When AsHSr [R3m] (+1.5% (0001) biaxial strain) is calculated with r2SCAN meta-GGA, the onset of strong absorption (10 per μm) is 2.237 eV, the reflectance at 589 nm is 28.40 %, the refractive index at 589 nm is 3.270, the extinction coefficient at 589 nm is 0.189, the refractive index at 193 nm is 1.775 and the extinction coefficient at 193 nm is 1.810.
We ran HSE06 hybrid DFT on CsF6KTe [P312] (sheared by +1.2% between the [0001] and [11-20] axes) and found that its onset of strong absorption (10 per μm) is 5.540 eV, its reflectance at 589 nm is 3.578 %, its refractive index at 589 nm is 1.466, its extinction coefficient at 589 nm is 0.000, its refractive index at 193 nm is 0.955 and its extinction coefficient at 193 nm is 1.257.
When Rb2KCu3Sb2 [R-3m] is calculated with HSE12, the onset of strong absorption (10 per μm) is 2.520 eV, the reflectance at 589 nm is 26.28 %, the refractive index at 589 nm is 3.103, the extinction coefficient at 589 nm is 0.007, the refractive index at 193 nm is 1.115 and the extinction coefficient at 193 nm is 1.652.
When AlKO4Si [I-4] (-1% (001) biaxial strain) is calculated with mBJ, the onset of strong absorption (10 per μm) is 9.520 eV, the reflectance at 589 nm is 2.938 %, the refractive index at 589 nm is 1.414, the extinction coefficient at 589 nm is 0.000, the refractive index at 193 nm is 1.488 and the extinction coefficient at 193 nm is 0.000. Measurements on unstrained AlKO4Si (kaliophilite) find a refractive index of 1.532 (at 589 nm).
We ran MVS on Ca2CsKSb2 [P4mm] and found that its onset of strong absorption (10 per μm) is 2.802 eV, its reflectance at 589 nm is 20.37 %, its refractive index at 589 nm is 2.645, its extinction coefficient at 589 nm is 0.000, its refractive index at 193 nm is 1.046 and its extinction coefficient at 193 nm is 0.971.
When Co2CrGaO6 [R3] (+1.6% (0001) biaxial strain) is calculated with HSE03, the onset of strong absorption (10 per μm) is 2.713 eV, the reflectance at 589 nm is 31.76 %, the refractive index at 589 nm is 3.582, the extinction coefficient at 589 nm is 0.000, the refractive index at 193 nm is 2.376 and the extinction coefficient at 193 nm is 1.379.
We ran HSE06 hybrid DFT on O5SiY2 [Pnma] and found that its onset of strong absorption (10 per μm) is 6.871 eV, its reflectance at 589 nm is 7.061 %, its refractive index at 589 nm is 1.724, its extinction coefficient at 589 nm is 0.000, its refractive index at 193 nm is 2.066 and its extinction coefficient at 193 nm is 0.024. Measurements on O5SiY2 (C2/c) find a refractive index of 1.8 (at 420 nm, at emission peak wavelength).
When Cd2InNaS4 [Cm] is calculated with r2SCAN meta-GGA, the onset of strong absorption (10 per μm) is 3.219 eV, the reflectance at 589 nm is 17.22 %, the refractive index at 589 nm is 2.405, the extinction coefficient at 589 nm is 0.166, the refractive index at 193 nm is 2.261 and the extinction coefficient at 193 nm is 1.333.
We ran SG4 on γ-TeO2 [P212121] (+1% uniaxial strain along [001]) and found that its onset of strong absorption (10 per μm) is 3.315 eV, its reflectance at 589 nm is 19.52 %, its refractive index at 589 nm is 2.583, its extinction coefficient at 589 nm is 0.000, its refractive index at 193 nm is 1.963 and its extinction coefficient at 193 nm is 1.643. Experimentally, unstrained TeO2 (phase not stated) has a refractive index of 2.35 (visible).
When 2H-AgAlO2 is calculated with HSE06 hybrid DFT, the onset of strong absorption (10 per μm) is 4.191 eV, the reflectance at 589 nm is 13.24 %, the refractive index at 589 nm is 2.144, the extinction coefficient at 589 nm is 0.000, the refractive index at 193 nm is 1.659 and the extinction coefficient at 193 nm is 1.249.
When chalcopyrite BCuSe2 [I-42d] is calculated with TASK, the onset of strong absorption (10 per μm) is 3.084 eV, the reflectance at 589 nm is 25.27 %, the refractive index at 589 nm is 3.022, the extinction coefficient at 589 nm is 0.000, the refractive index at 193 nm is 2.648 and the extinction coefficient at 193 nm is 1.405.
When O2Sr [Pnma] (-0.8% (001) biaxial strain) is calculated with r2SCAN meta-GGA, the onset of strong absorption (10 per μm) is 6.618 eV, the reflectance at 589 nm is 6.912 %, the refractive index at 589 nm is 1.713, the extinction coefficient at 589 nm is 0.000, the refractive index at 193 nm is 1.929 and the extinction coefficient at 193 nm is 0.132.
When orthorhombic Cu2Se4SiZn is calculated with DFT (PBEsol), the onset of strong absorption (10 per μm) is 2.176 eV, the reflectance at 589 nm is 32.19 %, the refractive index at 589 nm is 3.575, the extinction coefficient at 589 nm is 0.401, the refractive index at 193 nm is 1.942 and the extinction coefficient at 193 nm is 2.139.
We ran HSE06 hybrid DFT on AuRhO2 [R-3m] and found that its onset of strong absorption (10 per μm) is 2.597 eV, its reflectance at 589 nm is 26.90 %, its refractive index at 589 nm is 3.155, its extinction coefficient at 589 nm is 0.000 and its extinction coefficient at 193 nm is 1.760.
We ran r2SCAN meta-GGA on Br2Pb3Te2 [C2/m] (+0.75% (001) biaxial strain) and found that its onset of strong absorption (10 per μm) is 2.033 eV, its reflectance at 589 nm is 39.59 %, its refractive index at 589 nm is 4.305, its extinction coefficient at 589 nm is 0.600, its refractive index at 193 nm is 0.914 and its extinction coefficient at 193 nm is 1.154.
When N [P63/mmc] (external pressure of 1 GPa) is calculated with DD-PBE0, the onset of strong absorption (10 per μm) is 14.25 eV, the reflectance at 589 nm is 1.907 %, the refractive index at 589 nm is 1.321, the extinction coefficient at 589 nm is 0.000, the refractive index at 193 nm is 1.351 and the extinction coefficient at 193 nm is 0.000. Experiment gives N2 (solid) at ambient pressure a refractive index of 1.22 (at 488 nm, 60 K).
We ran HSE06 hybrid DFT on LuCuO3 [Pbcm] and found that its onset of strong absorption (10 per μm) is 2.860 eV, its reflectance at 589 nm is 22.19 %, its refractive index at 589 nm is 2.781, its extinction coefficient at 589 nm is 0.000, its refractive index at 193 nm is 1.544 and its extinction coefficient at 193 nm is 0.530.
We ran HSE06 hybrid DFT on tausonite (O3SrTi) and found that its onset of strong absorption (10 per μm) is 4.154 eV, its refractive index at 589 nm is 2.224, its extinction coefficient at 589 nm is 0.000 and its refractive index at 193 nm is 2.168. In experiments on it, the refractive index is 2.409 (single crystal, at 589 nm, Verneuil boule).
When AgCaSb [Pnma] is calculated with HSE06 hybrid DFT, the onset of strong absorption (10 per μm) is 1.857 eV, the reflectance at 589 nm is 40.46 %, the refractive index at 589 nm is 4.348, the extinction coefficient at 589 nm is 0.779, the refractive index at 193 nm is 1.168 and the extinction coefficient at 193 nm is 1.754.
We ran TASK on pyrite-type GeN2 and found that its onset of strong absorption (10 per μm) is 4.502 eV, its reflectance at 589 nm is 18.23 %, its refractive index at 589 nm is 2.490, its extinction coefficient at 589 nm is 0.000, its refractive index at 193 nm is 3.417 and its extinction coefficient at 193 nm is 0.786.
When In3Ga5P5As3 [Pmm2] is calculated with HSE06 hybrid DFT, the onset of strong absorption (10 per μm) is 2.650 eV, the reflectance at 589 nm is 31.49 %, the refractive index at 589 nm is 3.536, the extinction coefficient at 589 nm is 0.266 and the extinction coefficient at 193 nm is 2.688.
We ran AK13 on MgPbSnTe3 [C2/m] (C2 chemical order, 57% hetero-pairs) (remark: doubtful: a label or description may not fit the structure that was computed) and found that its onset of strong absorption (10 per μm) is 1.461 eV, its reflectance at 589 nm is 47.38 %, its refractive index at 589 nm is 4.514, its extinction coefficient at 589 nm is 1.978, its refractive index at 193 nm is 1.643 and its extinction coefficient at 193 nm is 1.269.
When Al3As3InP [Amm2] is calculated with DFT (PBEsol), the onset of strong absorption (10 per μm) is 2.343 eV, the reflectance at 589 nm is 35.44 %, the refractive index at 589 nm is 3.923, the extinction coefficient at 589 nm is 0.263, the refractive index at 193 nm is 1.122 and the extinction coefficient at 193 nm is 2.555.
We ran evGW0@r2SCAN on chalcopyrite AgInSe2 ([001] axis strained by +2.4%, remaining dimensions unchanged) and found that its onset of strong absorption (10 per μm) is 2.084 eV, its reflectance at 589 nm is 25.27 %, its refractive index at 589 nm is 2.934, its extinction coefficient at 589 nm is 0.479, its refractive index at 193 nm is 2.411 and its extinction coefficient at 193 nm is 1.696. In the lab, unstrained AgInSe2 (chalcopyrite, I-42d) shows a refractive index of 2.62 (at 10600 nm).
We ran r2SCAN meta-GGA on Ga2MgTe4 [C2] and found that its onset of strong absorption (10 per μm) is 2.332 eV, its reflectance at 589 nm is 31.80 %, its refractive index at 589 nm is 3.585, its extinction coefficient at 589 nm is 0.078, its refractive index at 193 nm is 1.514 and its extinction coefficient at 193 nm is 2.229.
When HfZr3O8 [I-42m] (+1.5% biaxial strain in the (100) plane, other dimensions held) is calculated with DFT (PBEsol), the onset of strong absorption (10 per μm) is 4.458 eV, the reflectance at 589 nm is 17.53 %, the refractive index at 589 nm is 2.440, the extinction coefficient at 589 nm is 0.000, the refractive index at 193 nm is 2.777 and the extinction coefficient at 193 nm is 1.120.
When GaO2SbSe [P4mm] (-1.5% (001) biaxial strain) is calculated with HSE06 hybrid DFT, the onset of strong absorption (10 per μm) is 2.934 eV, the reflectance at 589 nm is 24.23 %, the refractive index at 589 nm is 2.938, the extinction coefficient at 589 nm is 0.000, the refractive index at 193 nm is 2.121 and the extinction coefficient at 193 nm is 2.061.
When Cu3AgZn2Si2Te8 [C2] (+1% biaxial strain in the (010) plane) is calculated with TASK, the onset of strong absorption (10 per μm) is 1.841 eV, the reflectance at 589 nm is 28.57 %, the refractive index at 589 nm is 3.101, the extinction coefficient at 589 nm is 0.740, the refractive index at 193 nm is 2.137 and the extinction coefficient at 193 nm is 1.989.
When AuCs5O2Te [P4/mmm] (-1.5% uniaxial strain parallel to [001]) is calculated with ωB97X, the onset of strong absorption (10 per μm) is 7.374 eV, the reflectance at 589 nm is 5.943 %, the refractive index at 589 nm is 1.645, the extinction coefficient at 589 nm is 0.000, the refractive index at 193 nm is 1.901 and the extinction coefficient at 193 nm is 0.001.
We ran HSE06 hybrid DFT on BLiSe2 [I-42d] ([001] axis strained by -1.5%, remaining dimensions unchanged) and found that its onset of strong absorption (10 per μm) is 4.773 eV, its reflectance at 589 nm is 17.82 %, its refractive index at 589 nm is 2.461, its extinction coefficient at 589 nm is 0.000, its refractive index at 193 nm is 3.156 and its extinction coefficient at 193 nm is 1.793.
When rhombohedral O3PbZr [R3c] is calculated with TASK, the onset of strong absorption (10 per μm) is 5.060 eV, the reflectance at 589 nm is 14.48 %, the refractive index at 589 nm is 2.228, the extinction coefficient at 589 nm is 0.000, the refractive index at 193 nm is 3.265 and the extinction coefficient at 193 nm is 1.284. Experiment gives O3PbZr (Pbam) a refractive index of 2.16 (at 589 nm, least principal value).
When Si [P42/mnm] is calculated with AM05, the onset of strong absorption (10 per μm) is 1.985 eV, the reflectance at 589 nm is 41.60 %, the refractive index at 589 nm is 4.536, the extinction coefficient at 589 nm is 0.649, the refractive index at 193 nm is 0.858 and the extinction coefficient at 193 nm is 2.698. Experiment gives Si (Fd-3m) a refractive index of 3.5 (typical value).